According to HSE06 ΔSCF on r2SCAN geometries, Be on Ga's site next to interstitial Be in wurtzite GaN [P63mc] (charge +1, atom: Be with 3 N at 1.59 to 1.77 Å and 1 Be at 1.90 Å, part of the defect) (remark: such values missed their lab check, which had only other elements) has a Be 1s core-level binding energy shift relative to substitutional Be on the Ga site in charge state -1 of 1.60 eV.